DFT results

With dielectric-dependent r2SCAN hybrid on r2SCAN geometries, we obtain for the perfect 0° (screw) dislocation in AlP (F4̄3m) (Burgers vector 1/2⟨110⟩, line along ⟨110⟩, core structure: glide set, reconstructed with a double period, dipole array with cores 19 Å apart) (remark: the same calculation in HSE06 missed its lab check) a highest filled level above the bulk valence band (with a bulk gap of 2.58 eV) of 0.34 eV and a lowest empty level above the bulk valence band (with a bulk gap of 2.58 eV) of 2.49 eV. With a collision-limit estimate on ωB97M-V//PBE0-D3(BJ), we obtain for the gas-phase reaction TeH(NiPr2) → TeH + NiPr2 (remark: not checked against measurements; spin-orbit coupling is treated only roughly) a log10 of an upper bound on the high-pressure rate constant in s⁻¹ (200 °C) of 1.1, a log10 of an upper bound on the high-pressure rate constant in s⁻¹ (300 °C) of 4.1 and a log10 of an upper bound on the high-pressure rate constant in s⁻¹ (400 °C) of 6.2. With transition-state theory on r2SCAN+rVV10, we obtain for the etch step (*N)2(*NH)Si(NH2) + HF(g) + NH3(g) → (*N)2SiF(NH2)···*NH2 + NH3(g) (HF adding across the Si-N back bond (to *NH), with NH3 as the proton's relay) on beta-Si₃N₄ (0001) surface bearing 6.0 NH₂ and 6.0 NH per nm² (1.50 nm² surface cell) (remark: this method missed its lab check on barriers; a lower path may exist) a log10 of the rate constant of crossing the barrier in s⁻¹ (from the adsorbed state, 25 °C) of -12.6, a log10 of the rate constant of crossing the barrier in s⁻¹ (from the adsorbed state, 250 °C) of -2.4 and a log10 of the rate constant of crossing the barrier in s⁻¹ (from the adsorbed state, 600 °C) of 3.1. With DFT (r2SCAN), we obtain for a Rh interstitial (Rhᵢ) in α-Al₂O₃ (R3̄c) (total magnetic moment 0 μB for q = -1 and 1 μB for q = -2) (remark: the same atoms are lower as another defect; this method missed its lab check) a transition level above valence band (-1/-2) of 6.79 eV and a transition level below conduction band (-1/-2) of 0.36 eV. With transition-state theory on HSE06-D3(BJ)//r2SCAN+rVV10, we obtain for HfCl4 adsorbed on a full inhibitor layer of butylphosphonic acid (bound by BuPO3H2 + OH* → PC4H10O3* + H2O; 4.7 per nm²) on amorphous Ta₂O₅ with 4.7 OH per 100 Å² of surface (1.27 nm² supercell) (remark: not checked against measurements; one patch of a glass that a learned potential made; the slab has a lower form; with estimated vibrations) a Arrhenius activation energy of molecular desorption (250 °C) of 0.47 eV, a log10 of the rate constant of molecular desorption in s⁻¹ (150 °C) of 10.9, a log10 of the rate constant of molecular desorption in s⁻¹ (250 °C) of 12.0 and a log10 of the rate constant of molecular desorption in s⁻¹ (350 °C) of 12.7. Calculations on the Σ49 (9-14)[11-2] symmetric tilt grain boundary in fcc Ir with LAK + Landauer transport (remark: the same calculation in r2SCAN missed its lab check) yield a specific resistance of 0.662 fΩ m², a mean electron reflection probability of 57.2 % and a Landauer conductance per area of 0.8638 ×10¹⁵ S/m². Calculations on dissociation of adsorbed CF₃C(O)CC(CF)O into CC(O)CC(CF₃)O* and F* on Al-terminated θ-CuAl₂(001) with RPBE//rev-vdW-DF2 (remark: not checked against measurements; the surface itself rearranges) yield a reaction energy (each species adsorbed separately) of -2.01 eV. With rev-vdW-DF2//r2SCAN+rVV10, we obtain for the reaction Ru(dmbd)(CO)3 → Ru(dmbd)(CO)2* + CO* (Ru(dmbd)(CO)3 = tricarbonyl(2,3-dimethylbutadiene)ruthenium) at a full inhibitor layer of ethanol (bound by EtOH → C2H5O* + ½ H2; 5.7 per nm²), less one molecule per cell, on clean Ru(0001) surface (1.57 nm² supercell) (remark: not checked against measurements; the inhibitors move aside, over an unknown barrier; the top may be a constrained point on the way into the layer) a transition-state energy (relative to the separated reactants) of 1.45 eV. Calculations on the gas-phase dissociative ionization e⁻ + RhCp(N2) → Rh(N2) + Cp⁺ + 2 e⁻ with r2SCAN-D4//ωB97X-D3(BJ) (remark: not checked against measurements; a ground state's spin is unsure) yield a thermochemical threshold energy at 0 K of 11.50 eV. Calculations on the Cu-H pair (Cu_Ga–Hᵢ) in zinc-blende GaAs (F4̄3m) (global-minimum configuration found for each charge state) with DD-r2SCAN yield an isotropic principal value of the elastic dipole (positive if it expands the crystal) (charge -1, Fermi level at the valence band top) of 2.3 eV. With PBEsol at r2SCAN's lattice, we obtain for a N interstitial (Nᵢ) in cubic In₂O₃ (charge +2, C1 symmetry, local vibrational mode: the 2nd highest of 3, an asymmetric O-N-O stretch) (remark: its lab check passed, but had no case like this) a harmonic wavenumber of 1007 cm-1. With r2SCAN + Landauer transport, we obtain for the fault into which the 1/2[1 1̄ 1] APB on (1 1 0) relaxes in CsCl-type RuAl (final fault vector about [0.63 -0.63 0.5]) (remark: this method missed its lab check on pure metals' clean boundaries; it slid to another displacement vector as it relaxed) a specific resistance of 1.69 fΩ m², a mean electron reflection probability of 69.8 % and a Landauer conductance per area of 0.4131 ×10¹⁵ S/m².